Calculated properties

| compound | space group | system | method | remark | result |
|---|---|---|---|---|---|
| 2H-AlN | - | substitutional germanium impurity at the aluminum site, on 1 of 24 sublattice sites | GGA-PBEsol | - | net spin moment of the cell 0.924 μB; largest spin moment on one atom 0.189 μB |
| ordered MgSn0.5Ge0.5O3 | R3 | neutral magnesium vacancy (site 1 of 2), supercell size: 40 atoms | RPBE | - | net spin moment of the cell 2 μB; largest spin moment on one atom 0.195 μB |
| BaTiSi3O9 | P-6c2 | neutral Li interstitial, 28-atom cell | WC | - | net spin moment of the cell 1 μB; largest spin moment on one atom 0.658 μB |
| InScCdO4 | R3m | Cl substituting for O (next to 3 Sc), 1 in 16 | AM05 | doubtful: the moment doesn't fit the electron count, so bands are partly filled on this k-mesh | net spin moment of the cell 0.530 μB; largest spin moment on one atom 0.117 μB |
| SnBi2Te4 | - | substitutional iodine impurity at the tellurium site (6-fold site) in a sheet, 6.25% I doping | r²SCAN | doubtful: the moment doesn't fit the electron count, so bands are partly filled on this k-mesh | net spin moment of the cell 0.778 μB; largest spin moment on one atom 0.040 μB |
| HfSnSi2O8 | I-4m2 | substitutional aluminum impurity at the silicon site (site 2 of 2), on 1 of 6 sublattice sites | GGA-PBEsol | doubtful: the moment doesn't fit the electron count, so bands are partly filled on this k-mesh | net spin moment of the cell 0.511 μB; largest spin moment on one atom 0.048 μB |
| α-CuAlCl4 | - | substitutional silicon impurity at the aluminum site, on 1 of 4 sublattice sites | GGA-PBEsol | - | net spin moment of the cell 0.999 μB; largest spin moment on one atom 0.225 μB |
| zinc-blende GaP | - | neutral gallium vacancy, supercell size: 32 atoms | MS2 | doubtful: the moment doesn't fit the electron count, so bands are partly filled on this k-mesh | net spin moment of the cell 1.889 μB; largest spin moment on one atom 0.153 μB |
| InGa3O6 | R3 | Zn substituting for Ga (site 2 of 3), 16.7% Zn | GGA-PBE | - | net spin moment of the cell 1 μB; largest spin moment on one atom 0.102 μB |
| Hf3Ge3N8 | Imm2 | substitutional carbon impurity at the nitrogen site (next to 2 Ge and 2 Hf), 12.5% C doping | GGA-PBEsol | doubtful: the moment doesn't fit the electron count, so bands are partly filled on this k-mesh | net spin moment of the cell 0.652 μB; largest spin moment on one atom 0.214 μB |
| InGaAlN3 | P3m1 | neutral gallium vacancy (site 1 of 2), supercell size: 36 atoms | LDA | doubtful: the moment doesn't fit the electron count, so bands are partly filled on this k-mesh | net spin moment of the cell 2.183 μB; largest spin moment on one atom 0.746 μB |
| CuAlSiSe4 | I-4 | neutral copper on the silicon site, supercell size: 35 atoms | HSE | doubtful | net spin moment of the cell 3 μB |
| CsLuS2 | P6_3/mmc | neutral sulfur vacancy, supercell size: 32 atoms | HSE | doubtful | net spin moment of the cell 1.499 μB; largest spin moment on one atom 0.112 μB |
| ordered Hf0.5Zr0.5Se2 | P-3m1 | substitutional bromine impurity at the selenium site (next to 3 Zr), +1.5% equibiaxial strain parallel to (0001), Br doping level 25% | LDA | doubtful | net spin moment of the cell 0.248 μB; largest spin moment on one atom 0.088 μB |
| CaMgO4 | P2_1/c | neutral calcium vacancy, supercell size: 24 atoms | GGA-PBEsol | - | net spin moment of the cell 1.997 μB; largest spin moment on one atom 0.172 μB |
| ordered AlTe0.5Se0.125S0.375 | - | neutral aluminum vacancy (site 3 of 4) in a sheet, supercell size: 32 atoms | GGA-PBEsol | doubtful | net spin moment of the cell 0.333 μB; largest spin moment on one atom 0.058 μB |